Y4ZrPd15 [P4/mmm] / r2SCAN / states at the Fermi level per eV per atom of its element (Y 4d): 0.33 / states at the Fermi level per eV per atom of its element (Zr 4d): 0.46 / states at the Fermi level per eV per atom of its element (Pd 4d): 0.090
La3RhAl3Ge2 [P-62m] / r2SCAN / states at the Fermi level per eV per atom of its element (La 5d): 0.51 / states at the Fermi level per eV per atom of its element (La 4f): 0.045 / states at the Fermi level per eV per atom of its element (Rh 4d): 0.24 / states at the Fermi level per eV per atom of its element (Al 3p): 0.17 / states at the Fermi level per eV per atom of its element (Ge 4s): 0.007 / states at the Fermi level per eV per atom of its element (Ge 4p): 0.077
Zr5Ga2Bi [I4/mcm] / r2SCAN / states at the Fermi level per eV per atom of its element (Zr 4d): 1.26 / states at the Fermi level per eV per atom of its element (Ga 4s): 0.016 / states at the Fermi level per eV per atom of its element (Ga 4p): 0.24 / states at the Fermi level per eV per atom of its element (Bi 6s): 0.009 / states at the Fermi level per eV per atom of its element (Bi 6p): 0.069
RbKIn2Pb2 [P4mm] / r2SCAN / states at the Fermi level per eV per atom of its element (In 5s): 0.074 / states at the Fermi level per eV per atom of its element (In 5p): 0.12 / states at the Fermi level per eV per atom of its element (Pb 6s): 0.012 / states at the Fermi level per eV per atom of its element (Pb 6p): 0.37